| formula | symmetry | system | theory | remark | ΔE_sub [eV] |
|---|---|---|---|---|---|
| L12 VIr3 | - | Ir-site Pd, on 1 of 24 sublattice sites | HSE06 | - | 0.81 |
| tetragonal Co2ZrSi2 | I4/mmm | Zr-site Ag, on 1 of 5 sublattice sites | BEEF-vdW | - | 3.65 |
| CaNi2SiAs | I4mm | Ga substituting for As, 1 in 5 | PET-OMat-S (machine-learned potential) | - | 0.65 |
| tetragonal La3In4Ge | I4/mcm | In-site Tl, on 1 of 16 sublattice sites | MS-PBEl | doubtful: it includes the strain energy of another functional's geometry | 0.14 |
| Ti3Ni4 | R-3 | Be substituting for Ni (14-fold site), 1 in 16 | SevenNet-0 (machine-learned potential) | - | 0.32 |
| CdI2-type HfTe2 | - | Hf-site Sr, on 1 of 9 sublattice sites | rVV10 | - | 0.04 |
| Ga2S2Te | I41md | Se substituting for Te, 1 in 6 | SevenNet-l3i5 (machine-learned potential) | - | -0.34 |
| hexagonal Zr5Sn3P | P6_3/mcm | Sn-site Sb, on 1 of 12 sublattice sites | HSE06 | - | -0.57 |